Calculated properties

compound	space group	system	method	remark	result
HNMe2 adsorbed on bare α-Al2O3(1-102)	-	molecularly adsorbed at 0.82 per nm²	r2SCAN+rVV10	-	adsorption energy E_ads (negative = exothermic) -2.02 eV
hafnium zirconate	Pc, No. 7	La–H defect pair (La_Zr–H_i), polar orthorhombic phase, Hf and Zr in alternate (001) planes, charge -2, C1 symmetry, local vibrational mode: the highest of 3	RPBE at r2SCAN's lattice	-	harmonic frequency calculated in the 96-atom host supercell with one k-point 1423 cm⁻¹
zinc-blende gallium monoarsenide	F-43m, No. 216	vacancy–H defect pair (Vac_As–H_i), net magnetization 0 μB (q = +2), 1 μB (q = +1), metastable geometry for q = +1	r2SCAN	one charge is never the lowest (negative U)	offset ΔQ of the potential energy curve minima for charge states +2 and +1 5.48 amu^½ Å; maximum atomic displacement between charge states +2 and +1 0.58 angstrom
monoclinic HfO2	P21/c	Al on Hf's site next to interstitial Li, charge +1, spin 1/2, about C1 symmetry, nucleus: O with 1 Al at 1.90 Å, 1 Li at 1.92 Å, 1 O at 2.17 Å and 2 Hf at 2.20 to 2.74 Å, with the most spin	DD-PBE0 on HSE06 geometries	-	¹⁷O A_iso -54.0 MHz; ¹⁷O anisotropic hfi parameter (A∥ − a)/2 -83.1 MHz; ¹⁷O quadrupole coupling constant -8.69 MHz; spin density integrated over the atom's Voronoi cell 0.522 electrons
w-aluminium nitride	-	Ga–vacancy defect pair (Ga_Al–Vac_N), net magnetization 0 μB (q = +1), 1 μB (q = 0)	HISS	this method missed its lab check	(1+/0) defect level above the top of the valence band 4.66 eV; (1+/0) defect level below the bottom of the conduction band 1.96 eV
bare WC(0001), ending in W	-	ordered monolayer of the amine C12H27N (R-NH2 → RNH2*, R = dodecyl), coverage 5.47 molecules nm⁻², 2 per surface cell	rev-vdW-DF2	this kind of calculation missed its lab check	monolayer thickness (top atom of the uncoated surface to top atom of the molecules, excluding H) 16.2 angstrom
LiNbO3-type lithium metatantalate	-	Ca replacing Li, under the most favourable growth conditions for the dopant, Δμ_Ca = -2.67 eV and Δμ_Li = -1.27 eV relative to the elemental phases	r2SCAN with HSE06 band edges	not checked against measurements	E_f(q = +1, EF = E_VBM) -3.54 eV; formation energy (EF = Eg/2) -0.83 eV
amorphous In-Ga oxide (In:Ga = 1:1)	-	O atom (bonded to 3 In and 1 Ga at 1.84 to 2.32 Å), defect-free, quenched sample 7	r2SCAN	such values missed their lab check; a learned potential made the glass	nuclear quadrupole coupling constant C_Q of ¹⁷O -1.98 MHz; quadrupole asymmetry parameter η 0.65